orthorhombic ZnMgF4(100) slab in Cmmm, 6.7 Å thick film / SevenNet-l3i5 (machine-learned potential) / specific surface energy: 0.4 J m-2
PtNiGe2 in P21/m, (010) surface, 7.3 Å film / r2SCAN+rVV10 (remark: doubtful: it includes the strain energy of another functional's geometry) / specific surface energy: 1.7 J m-2
trigonal AlInNSb(11-20) slab in P3m1, 5.8 Å thick film / PET-OMAD-S (machine-learned potential) / specific surface energy: 0.4 J m-2
Sb3N5 in Cmcm, (001) surface, 15.6 Å film / PBE (remark: doubtful: it includes the strain energy of another functional's geometry) / specific surface energy: 1.4 J m-2
InGa2PSb2 in P3m1, (11-20) surface, 8.7 Å film / PBE / specific surface energy: 0.3 J m-2
zinc-blende cuprous chloride(110) slab in F-43m, 9.4 Å thick film / LDA (remark: doubtful: it includes the strain energy of another functional's geometry) / specific surface energy: 0.2 J m-2
orthorhombic AgAu2Zr5Hf(100) slab in Fmm2, 9.2 Å thick film / LDA (remark: doubtful: it includes the strain energy of another functional's geometry) / specific surface energy: 2.1 J m-2
orthorhombic In3PAsSb(010) slab in Imm2, 4.4 Å thick film / PBE+D3(BJ) (remark: doubtful: it includes the strain energy of another functional's geometry) / specific surface energy: 0.5 J m-2